Calculated properties

We ran r²SCAN on the calcium-hydrogen pair (Ca_Al–H_i) in wurtzite aluminum nitride (P6_3mc) (charge 0, Cs symmetry, atom: the defect's H, with 1 N as neighbours) and found that its distance H···N (to the nearest acceptor that the N-H faces) is 2.11 Å, its distance N···N (to the nearest acceptor that the N-H faces) is 2.79 Å and its angle N-H···N (to the nearest acceptor that the N-H faces) is 122 degrees.